[DFT (PBEsol)] LaCu2BiO2Se2 (space group P4mm): volume = 17.1 Å³ per atom